{"compound": "tetragonal Ga4AuSr2Ge3", "space_group": "#115", "system": "neutral strontium interstitial, 40-atom supercell, elemental reference states", "method": "hybrid DFT (HSE06)", "remark": "doubtful: it includes the strain energy of another functional's geometry", "ΔEf [eV]": 2.1}
{"compound": "Ba2CuWO6", "space_group": "I4/mmm", "system": "neutral Ba vacancy, 30-atom cell, from the pure elements", "method": "MS0", "remark": "doubtful: it includes the strain energy of another functional's geometry", "ΔEf [eV]": 8.2}
{"compound": "Cd2Hg2SeTe3", "space_group": "Pmm2", "system": "neutral Te vacancy (site 2 of 2), 32-atom cell, from the pure elements", "method": "DFT (r2SCAN)", "ΔEf [eV]": 2.1}
{"compound": "orthorhombic SnGeSi6", "space_group": "#25", "system": "neutral vacancy on the tin sublattice, 32-atom supercell, elemental reference states", "method": "DFT-PBEsol", "ΔEf [eV]": 2.3}
{"compound": "tetragonal ZnLa2O2", "space_group": "#139", "system": "neutral vacancy on the oxygen sublattice, 25-atom supercell, elemental reference states", "method": "SOGGA11", "remark": "doubtful: it includes the strain energy of another functional's geometry", "ΔEf [eV]": 4.9}
{"compound": "triclinic AlZn3Sr3", "space_group": "#2", "system": "neutral vacancy on the zinc sublattice (next to 2 Zn), 28-atom supercell, elemental reference states", "method": "rev-vdW-DF2", "remark": "doubtful: it includes the strain energy of another functional's geometry", "ΔEf [eV]": 0.8}
{"compound": "LaZr2NbO8", "space_group": "I-4", "system": "neutral Nb-on-Zr antisite (4-fold site), 24-atom cell, from the pure elements", "method": "hybrid DFT (HSE06)", "remark": "doubtful: it includes the strain energy of another functional's geometry", "ΔEf [eV]": 3.4}
{"compound": "monoclinic Ti2WHfO8", "space_group": "#12", "system": "neutral interstitial lithium atom, 36-atom supercell, elemental reference states", "method": "r²SCAN+D3(BJ)", "ΔEf [eV]": -0.8}